DFT results

Compound	System	Method	Remark	BE(Zr 3d5/2) relative to E_vac of the surface prior to adsorption (single-line experimental calibration) [eV]
hydroxylated monoclinic ZrO2(-111), with 4.5 bridging OH per nm²	surface Zr atom (bonded to 6 O, and to Se of the adsorbate; 1.7 Å below the adsorbate-free surface's top heavy atom) beside reacted H2Se (split into HSe (on Zr) and H (on O)), coverage 0.75 per nm²	r2SCAN ΔSCF on r2SCAN+rVV10 geometries	its lab check passed, but had no case like this; its calibration, in a metal, may not carry over; other products may be lower; less sure for a transition metal in a compound	185.98